Computed values

Q: What does rev-vdW-DF2 give for CH$_3$CH(CH$_3$)OH on Ru(0001)?
A: The shortest bond from adsorbate O to surface Ru is 2.26 Å, the C-C bond length within the adsorbate is 1.51 Å and the C-O bond length within the adsorbate is 1.47 Å.